## delafossite AgScO$_{2}$ in R$\bar{3}$m, #166, (01$\bar{1}$2) surface
band alignment (HSE06, as a correction to r2SCAN) results
E$_{CBM}$ − E$_{CBM}$(GaN) at the HSE06 level: 0.58 eV
valence-band discontinuity ΔE$_{v}$ seen by holes from GaN (HSE06 hybrid functional): -0.24 eV
HSE06 limiting barrier height from GaN at the most stable surface: -0.24 eV

## NbSeBr3 in P2/c
r2SCAN+rVV10 results
calculated lowest direct bandgap: 1.08 eV